Computed values

C1 La6 O5 (C2/m), O_i (q = 0) defect, 36-atom supercell; r2SCAN; DOS within ~0.4 eV of E_F 0.321 states/eV per atom